| Compound | Space group | System | Theory | Remark | Result |
|---|---|---|---|---|---|
| amorphous SiO2 with 4.1 OH per nm² | - | reaction [C2H3O2]* + Hf(MeCp)2Me2 → Me* + [C2H3O2]Hf(MeCp)2Me (Hf(MeCp)2Me2 = dimethylbis(methylcyclopentadienyl)hafnium) at a full inhibitor layer of acetic acid (bound by AcOH + OH* → C2H3O2* + H2O; 3.4 per nm²), less one molecule per cell,, 1.45 nm² cell | HSE06-D3(BJ)//r2SCAN+rVV10 | not checked against measurements; from a constrained structure, not a true saddle; one patch of a glass that a learned potential made; the slab has a lower form | transition-state level, with the zero of energy at the separated reactants 0.52 eV; ETS − EIS, with the adsorbed state as initial state (IS) 1.37 eV |
| alpha-aluminium oxide | #167 | Ru-for-Al substitution (Ru(Al)) | r²SCAN | the spin is unsure | N_unpaired (q = +2) 3; N_unpaired (q = +1) 2; N_unpaired (q = 0) 1; N_unpaired (q = -1) 0.0; N_unpaired (q = -5) 0.0; local magnetic moment on the Ru atom in charge state +2, within its PAW sphere 2.10 Bohr magnetons |
| amorphous Ga-Zn-O with Ga:Zn = 1:2 | - | Ga atom (bonded to 4 O; to 5 O without the defect; 3.87 Å from the defect) at an O vacancy holding one H (charge -1; as H on metal; the missing O was bonded to 2 Ga and 1 Zn; nearest metals Ga at 1.6 Å, Ga at 1.7 Å, Zn at 2.1 Å, Zn at 2.6 Å and Zn at 3.5 Å) | HSE06 on r2SCAN geometries | such values missed their lab check; a learned potential made the glass; metals trap two of the electrons, and in HSE06 such forms are almost never as stable as charge +1 | gallium-71 quadrupolar coupling C_Q 28.4 MHz |
| interstitial H at the asymmetric 70° grain boundary (10 -6 -4 1)/(8 -6 -2 -9) in hcp Ru | - | site ranked 1 of 112 from the most stable by a learned potential, 0.99 solute atoms per nm² | RPBE | not checked against measurements | segregation energy, E_seg = E(segregated) − E(most stable site in bulk Ru) -0.36 eV |
| pseudomorphic Ir on bare ZrN(100) | - | 1 monolayer | r2SCAN+rVV10 | - | WF 4.48 eV; shortest adlayer–N(substrate) interatomic distance, first adlayer 2.01 angstrom; average Bader charge of the first-layer atoms -0.50 e; abs(μ_spin) per atom (Hirshfeld, top layer) 0.43 Bohr magnetons; top-layer d-band centroid relative to the Fermi energy -1.71 eV |
| surface-fluorinated MgO(111) with an initial bridging F density of 13.1 nm⁻² and 2 additional F in place of each of 1.1 O per nm² | - | surface unit cell of 0.92 nm² | r2SCAN+rVV10 | a rebuilt layer, which a real surface needn't reach | mean net atomic charge (Bader) before modification, surface Mg that gains 1 added F neighbors 1.75 e; Q_Bader (mean, after modification) of surface Mg bonded to 1 added F 1.76 e; average bond length d_avg of unbroken back bonds to F and O (pre-modification, surface Mg that bonds to 1 added F) 2.066 angstrom; mean interatomic distance along the retained back-bonds between surface Mg bound to 1 newly introduced F and its F and O neighbours, following modification 2.044 angstrom |
| epsilon-Cu3Sn | #59 | axes labelled so that a is shorter than b | TASK | not checked against measurements | ballistic conductance per unit area across the (001) plane 0.730 ×10¹⁵ S/m²; ballistic conductance per unit area across the (100) plane 0.742 ×10¹⁵ S/m²; ballistic conductance per unit area across the (010) plane 0.795 ×10¹⁵ S/m²; ballistic conductance per unit area across the (110) plane 0.792 ×10¹⁵ S/m²; ballistic conductance per unit area across the (101) plane 0.779 ×10¹⁵ S/m²; ballistic conductance per unit area across the (011) plane 0.754 ×10¹⁵ S/m² |
| H2SO4-mediated Si–O bond scission in the SiO2 model cluster SiF3-OSi(OH)3 in water | - | 1 M pre-complexed etchant, +3 explicit H2O, associative route | LC-ωPBE-D3(BJ)/SMD//B3LYP-D4 | this method missed its lab check | reactant-complex free energy at 25 °C, referenced to the free reactants 13.7 kJ/mol; ΔG(INT1, adduct) at 25 °C relative to separated reactants 21.0 kJ/mol; ΔG of TS2 vs. separated reactants (Si–O formation, 25 °C) 55.9 kJ/mol; Gibbs energy ΔG of the 2nd intermediate (addition complex) relative to the infinitely separated reactants at 25 °C 41.2 kJ/mol; Gibbs energy ΔG at 25 °C of the third intermediate (an adduct) referenced to infinitely separated reactants 48.3 kJ/mol; ΔG(isolated reactants → Si–O cleavage TS4) at 25 °C 60.6 kJ/mol |
| homogeneous gas-phase protolytic reaction between SiH(CH3)3 and HCOOH producing Si(CH3)3(OCHO) and H2 | - | - | ωB97X-D3(BJ) | - | change in entropy from reactants to products at 298 K and 1 bar -40.0 J/(mol K); vibrational zero-point term in ΔrH -19.3 kJ/mol |
| a-HfO2 (6.7 OH/nm²) | - | reaction Hf(NMe2)4 → HfC8H24N4(H)* (in which the surface's O-H bond parts, with what it took from the surface in brackets; Hf(NMe2)4 = tetrakis(dimethylamido)hafnium) at a full inhibitor layer of aniline (bound by aniline + OH* → C6H6N* + H2O; 4.2 per nm²), 1.19 nm² surface unit cell | r2SCAN+rVV10 | not checked against measurements; one patch of a glass that a learned potential made | transition-state level, with the zero of energy at the separated reactants 0.59 eV; ETS − EIS, with the adsorbed state as initial state (IS) 1.31 eV; ΔETS = ETS(with inhibitor) − ETS(without inhibitor), best site on each surface 3.04 eV |
| peracetic acid-mediated oxidation of the Ge–H bond of GeH2(SiH3)-H (a molecular model of SiGe) in water | - | one-step oxidation pathway at c_etchant = 1 M, model with 3 additional explicit H₂O | PBE0-D3(BJ)/SMD//B3LYP-D4 | this method missed its lab check | reactant-complex free energy at 25 °C, referenced to the free reactants 23.2 kJ/mol; Gibbs energy of activation Δ‡G at 25 °C referenced to the separated reactants (Ge–O and H–O bond making, Ge–H and O–O bond breaking) 105.1 kJ/mol; ΔG(separated reactants → product complex) at 25 °C -335.5 kJ/mol |
| amorphous In-Zn-O with In:Zn = 5:1 | - | O atom (bonded to 3 In and 1 Zn; 2.73 Å from the defect) at interstitial H (charge +1; as a hydroxyl; nearest metals In at 2.6 Å, In at 2.7 Å, In at 2.9 Å, In at 3.0 Å and In at 3.2 Å) | r²SCAN | not checked against measurements; a learned potential made the glass; without the cell's charged background, about 0.2 eV higher per unit of positive charge; with the core hole its sign may differ | initial-state O 1s binding energy relative to the average for oxygen in the defect-free film 0.19 eV; initial-state contribution to the O 1s binding energy shift, referenced to the same atom with no defect present -0.02 eV |
| a-SiCN:H with 39 at.% H (modeled as Si36N22C28H54) | - | one Kr atom | r2SCAN+rVV10 | not checked against measurements; the glass is a bond-switching model | activation energy for permeation, from the gas phase to the top of the easiest path through the glass (median of 5 cells) 0.92 eV; permeation barrier height ΔE‡ + ΔZPE (highest point of the easiest path through the glass minus the free gas, median of 5 cells) 0.94 eV; median diffusion barrier over 5 cells (highest point on the lowest-barrier path through the glass, relative to the lowest-energy site) 1.06 eV; diffusion barrier height ΔE‡ + ΔZPE (highest point of the easiest path through the glass minus the lowest site, median of 5 cells) 1.07 eV |
| polar orthorhombic HfO2 with Si substituting for 6.25% of the cations | - | (001) film, biaxial strain ε = -1%, one Hf30Si2O64 quasirandom cell, lowest-lying unconstrained +P to −P path found, 32 f.u. | r2SCAN+rVV10 | not checked against measurements; the path passes a structure below both polar states | transition-state energy for polarization switching, relative to the initial polar state 12.8 meV per formula unit |
| interstitial H near the Si3N4/GaN interfaces on both polar faces | - | 5.4 Å into the GaN from interface 2, the N face, (000-1), of GaN against Si3N4, bonded to 1 Ga + 1 N at charge +1, bonded to 3 Ga at charge -1, Fermi level at the VBM of GaN, against H2 molecules | HISS | one site in one model; the H stays a proton, with its electrons on the stack's own atoms; not checked against measurements | formation energy of the defect with charge q = 0 3.01 eV |
| monolayer MoSe2 capped with one WSSe layer (S-W-Se, Se facing up) in AbA CaC stacking order | - | stacking written from the bottom layer up, anion sites capitalized, lattice mismatch fully accommodated by strain | rev-vdW-DF2 | not checked against measurements | electrostatic potential difference (vacuum above minus vacuum below) 720.1 mV; interlayer shear mode frequency in the rigid-layer approximation 16.2 cm⁻¹; interlayer breathing mode frequency in the rigid-layer approximation 28.7 cm⁻¹ |
| charge-compensated La-doped tetragonal Hf0.5Zr0.5O2 (P42/nmc) with La on 6.25% of cation sites and vacancies on 1.56% of O sites | - | epitaxially strained to the (111) plane of the polar phase at +1% biaxial strain, in its own lowest-energy orientation, single Hf15Zr15La2O63 SQS | r2SCAN+rVV10 | this method missed its lab check; the tetragonal cell is distorted, and is tetragonal only on average | ΔE relative to the polar Pca2_1 film 13.6 meV per formula unit |
| surface reaction Al(CH3CH(CH2)CH3)3I(ads) → Al(CH3CH(CH2)CH3)3(ads) + I(ads) on Al3Sc(111) with mixed Al/Sc termination | - | - | harmonic transition-state theory on optB88-vdW//rev-vdW-DF2 | the same calculation in rev-vdW-DF2 missed its lab check on barriers; an adsorbate has partly split | 200 °C forward rate constant, log10(k/s⁻¹) 10.5; 300 °C forward rate constant, log10(k/s⁻¹) 10.9; 400 °C forward rate constant, log10(k/s⁻¹) 11.2 |
| amorphous In-Zn-O with In:Zn = 1:5 | - | Zn atom (bonded to 4 O and 1 H; to 4 O without the defect; 1.91 Å from the defect) at interstitial H (charge -1; as H on metal; nearest metals Zn at 1.7 Å, Zn at 1.9 Å, Zn at 2.3 Å, Zn at 2.6 Å and Zn at 3.1 Å) | LAK on r2SCAN geometries | such values missed their lab check; a learned potential made the glass; usually not the lowest form at this charge | ⁶⁷Zn quadrupolar coupling constant C_Q -21.5 MHz |
| a C dangling bond (backed by three Si) near the interface of SiO2 on the polar faces of 4H-SiC | - | 0.8 Å into the 4H-SiC from interface 2, the C face, (000-1), of 4H-SiC against SiO2, total charge 0, reaction: among the atoms of C• + HCl, a step that breaks Cl-H and forms Si-Cl and O-H | RPBE | one path at one site in one model; not checked against measurements | EIS − E(DB⁰) − E(HCl, gas) 0.92 eV; final-state energy on the reaction path, measured from the unreacted neutral dangling bond and isolated HCl 2.37 eV; reaction energy ΔEr with non-interacting reactants and non-interacting products 3.47 eV |
| amorphous indium gallium zinc oxide with an atomic ratio of In:Ga:Zn = 2:1:2 | - | In atom (neighbours O at 2.02, 2.10, 2.20, 2.37 and 2.42 Å; nearest metal Zn at 3.15 Å; 2.07 Å from the defect) at an O vacancy (charge +2; the missing O was bonded to 2 In and 1 Zn; nearest metals In at 2.1 Å, In at 2.4 Å, Zn at 2.7 Å, Ga at 3.1 Å and Zn at 3.4 Å) | r²SCAN | such values missed their lab check, which had only other elements; a learned potential made the glass | C_Q(¹¹⁵In) -321 MHz; electric field gradient asymmetry parameter 0.64 |
| interstitial O at the coincidence interface of RhAl(110) with O-terminated α-quartz SiO2(0001) | - | 1 solute per 1.25 nm², 10:6 surface unit cell match, twist angle 0°, SiO2 strain 0.9% and -1.1% | GGA-PBEsol | the same calculation in r2SCAN missed its lab check; an idealized interface, with no sites tried inside the SiO2; the partner has distorted; the conductor would break within itself first; the fracture surfaces are metastable; the bare oxygen-rich face may have a lower form | Δ(2γ_int) per solute atom in the Rice-Wang model, solute on the RhAl fracture surface (negative = embrittling) -0.92 eV |
| amorphous indium gallium zinc oxide with an atomic ratio of In:Ga:Zn = 1:1:2 | - | In atom (neighbours O at 2.07, 2.08, 2.25 and 2.26 Å; H at 1.71 Å; nearest metal Zn at 2.96 Å; 1.71 Å from the defect) at an O vacancy holding two H (charge 0; as two H on metals; the missing O was bonded to 2 In and 2 Zn; nearest metals Zn at 2.1 Å, Zn at 2.2 Å, In at 2.2 Å, In at 2.5 Å and Zn at 3.5 Å) | r²SCAN | such values missed their lab check, which had only other elements; a learned potential made the glass; the sign means little, as η is near 1 | C_Q(¹¹⁵In) 278 MHz; electric field gradient asymmetry parameter 0.98 |
| initially bare GaAs(110), after adsorbing 17.7 Cl per nm² | - | 1.35 nm² cell | r2SCAN+rVV10 | a rebuilt layer, which a real surface needn't reach | mean net atomic charge (Bader) before modification, surface Ga that gains 1 added Cl neighbors 0.73 e; Q_Bader (mean, after modification) of surface Ga bonded to 1 added Cl 0.90 e; average initial length of the Ga–As back bonds left unbroken by the modification, for surface Ga atoms that bond to 1 added Cl 2.460 angstrom; mean Ga–As back-bond length after modification, intact back bonds of surface Ga bonded to 1 added Cl 2.452 angstrom |